DFT results

When ZnTcF₆ (space group R-3, No. 148) is calculated with DFT (r2SCAN), the G-modulus is 27 GPa and the elastic modulus (E) is 62 GPa.

When YCo3B2 (space group P6/mmm) is calculated with DFT (r2SCAN), the G-modulus is 140 GPa and the elastic modulus (E) is 344 GPa.

We ran r2SCAN+rVV10 on NiO₂ (nickel(IV) oxide) (space group Pnnm, No. 58) (spin-unpolarized) and found that its G-modulus is 135 GPa and its elastic modulus (E) is 342 GPa.

We ran DFT (PBE) on Heusler YPd₂In and found that its G-modulus is 31.5 GPa and its elastic modulus (E) is 86 GPa.